First-principles data

Task: estimate the PBEsol result for delta-MgB2H8 (+1% equibiaxial strain in (100), other strain components zero).
Answer: CBM effective mass 0.62 m₀

Q: What does PBEsol give for Co3InO6 [#146] (remark: doubtful)?
A: The CBM effective mass is 4.42 m₀.

Q: What does PBE give for SnZnSeTe [#156]?
A: The CBM effective mass is 0.40 m₀.

Task: estimate the PBEsol result for ordered Al0.75In0.25N [#139] (at the lattice parameters of Sc3InN4).
Answer: CBM effective mass 0.14 m₀

Task: estimate the WC result for ordered Sc0.6In0.4N [#166].
Answer: CBM effective mass 0.60 m₀

Q: What does WC give for fluorite titanium dioxide [#225]?
A: The CBM effective mass is 0.68 m₀.
Measurements on TiO2 (anatase, I41/amd) find an electron mass of 1 m_e (single crystal).

Task: estimate the PBE result for PbAs2S4 [#62] (pressure: 1.5 GPa).
Answer: CBM effective mass 0.26 m₀

Q: What does vdW-DF2 give for SnSeS [#156] (remark: doubtful: the gap is so narrow that the bands may be inverted)?
A: The CBM effective mass is 0.07 m₀.

Task: estimate the PW91 result for InGa2N3 [Cm] (-3% uniaxial strain along [010]).
Answer: CBM effective mass 0.07 m₀

Q: What does mBJ give for BaCaHf2O6 [P4/mmm] (on the lattice of BaSrHf2O6)?
A: The CBM effective mass is 0.60 m₀.

Task: estimate the LDA result for ordered GeS0.25Se0.75 [#6] (-0.5% strain applied along the [001] axis).
Answer: CBM effective mass 0.22 m₀

Task: estimate the PBE result for Li2Ca2Mg2O5 [#164].
Answer: CBM effective mass 0.96 m₀

Task: estimate the PBEsol result for cubic perovskite barium titanate (+0.5% strain applied along the [110] axis).
Answer: CBM effective mass 0.56 m₀
Measurements on unstrained BaTiO3 (phase not stated) find an electron mass of 10 m_e (smallest effective mass, slightly oxygen-deficient).

Task: estimate the PBEsol result for Al8C4S3O [#160] ((0001) biaxial strain, ε = +1.5%).
Answer: CBM effective mass 0.30 m₀

Q: What does PBE give for Ba2LaTaO6 [#38]?
A: The CBM effective mass is 0.94 m₀.

Task: estimate the LDA result for TaNb5N6 [Cm] (remark: doubtful: the gap is so narrow that the bands may be inverted).
Answer: CBM effective mass 0.46 m₀

Task: estimate the PBE result for Al2AsSb [P3m1] (remark: doubtful: the gap is so narrow that the bands may be inverted).
Answer: CBM effective mass 0.09 m₀

Task: estimate the PBE+D3(BJ) result for ordered MoS0.25Se1.75 [#156] ((0001) biaxial strain, ε = -1.5%).
Answer: CBM effective mass 0.53 m₀

Q: What does GLLB-SC give for hafnium oxide [#29]?
A: The CBM effective mass is 2.26 m₀.

Task: estimate the r2SCAN+rVV10 result for hafnium silicate [#187] ((0001) biaxial strain, ε = -4.5%).
Answer: CBM effective mass 0.71 m₀

Task: estimate the GLLB-SC result for BST50 [#123] ((110) biaxial strain, ε = -0.5%).
Answer: CBM effective mass 0.76 m₀

Task: estimate the vdW-DF-cx result for SnSiO4 [P2] (+2.4% biaxial strain in the (100) plane).
Answer: CBM effective mass 0.48 m₀

Q: What does r2SCAN give for defect chalcopyrite zinc gallium selenide ((001) biaxial strain, ε = -1%)?
A: The CBM effective mass is 0.17 m₀.

Task: estimate the TPSS result for ordered Ge0.25Si0.75O2 [#65] (+1.6% equibiaxial strain in (001), other strain components zero).
Answer: CBM effective mass 0.38 m₀

Task: estimate the PBE result for ordered Ga0.75Al0.25As [#8].
Answer: CBM effective mass 0.05 m₀

Q: What does PBEsol give for tetragonal tungsten trioxide [#130] (remark: doubtful)?
A: The CBM effective mass is 0.26 m₀.
In the lab, WO3 (P21/c) shows an electron mass of 0.9 m_e (298 K, approximate value).

Q: What does rev-vdW-DF2 give for ZnPbO2 [P4mm] (remark: doubtful)?
A: The CBM effective mass is 0.76 m₀.

Q: What does PBE give for BaCaTi2O6 [P4mm] (-3% biaxial strain in the (001) plane)?
A: The CBM effective mass is 0.79 m₀.

Q: What does LDA give for MgPbO2 [#99]?
A: The CBM effective mass is 0.37 m₀.

Q: What does PBEsol give for ordered Mo0.5W0.5Te2 [#187]?
A: The CBM effective mass is 0.45 m₀.

Task: estimate the rSCAN result for ZrSnO4 [#30].
Answer: CBM effective mass 0.58 m₀

Task: estimate the SCAN result for Cu4In3AlO8 [P2/m] (at 2 GPa).
Answer: CBM effective mass 0.52 m₀